Calculated properties

According to r²SCAN+rVV10, a free-standing (110) film of 10 cation layers cut from rock salt (Fm-3m) AlN (2×2 cell, with 2 H2O taken up on each face per 46 Å² cell) (remark: not checked against measurements) has a surface stress along the cell's 5.70 Å edge (positive if tensile) of -3.83 N/m, a surface stress perpendicular to the cell's 5.70 Å edge (positive if tensile) of 6.39 N/m and a magnitude of the shear surface stress along the cell's 5.70 Å edge of 0.00 N/m.